MgNi3Si7 (R-3c) by GGA-PBEsol => formation enthalpy -0.32 eV per atom
CuScTeSe (P21/m) by HSE => energy above the convex hull of competing phases 10 meV per atom